Computed values

compound, space group, functional, incompressibility [GPa]
TiTa3Co8Ga3Si, Pm-3m, r²SCAN, 215
Nd3NS3, Pnma, r²SCAN, 60
Sc6CrO12, R-3, r²SCAN, 179
SrPd5Sn3, Cmcm, r2SCAN+rVV10, 101
LiCd2AlSiP4, C2, r²SCAN, 76
Sr11Ta3O18, P321, r²SCAN, 97
HfTa2B2C2, R-3m, r²SCAN, 305
MgTa2N4, Cmcm, r²SCAN, 218